DFT results

aqueous conversion of [Zr(C4H5NO4)(OH)2(H2O)2] (pentagonal bipyramidal, singlet, ligand bound by 1 amine N and 2 carboxyl O) to [Zr(C4H5NO4)(OH)2(H2O)3] (dodecahedral, singlet, ligand bound by 1 amine N and 2 carboxyl O), balanced by liquid water; ligand, in any protonation state: iminodiacetate
functional: LC-ωPBE-D3(BJ)/SMD//B3LYP-D4 with no outer waters
remark: not checked against measurements
standard Gibbs energy change at 25 °C: 26.1 kJ/mol

aqueous conversion of [Ga(C6H6NO6)(H2O)2] (octahedral, singlet, ligand bound by 1 amine N and 3 carboxyl O) to [Ga(C6H6NO6)(H2O)] (trigonal bipyramidal, singlet, ligand bound by 1 amine N and 3 carboxyl O), balanced by liquid water; ligand, in any protonation state: nitrilotriacetate
functional: ωB97M-V/SMD//B3LYP-D4 with no outer waters
remark: not checked against measurements
standard Gibbs energy change at 25 °C: 12.5 kJ/mol

aqueous conversion of [Al(C2H4NO2)(H2O)4]²⁺ (octahedral, singlet, ligand bound by 1 amine N and 1 carboxyl O) to [Al(C2H5NO2)(OH)(H2O)4]²⁺ (octahedral, singlet, ligand bound by 1 carboxyl O, protonated at amine N), balanced by liquid water; ligand, in any protonation state: glycinate
functional: ωB97M-V/SMD//B3LYP-D4 with no outer waters
remark: not checked against measurements
standard Gibbs energy change at 25 °C: 2.6 kJ/mol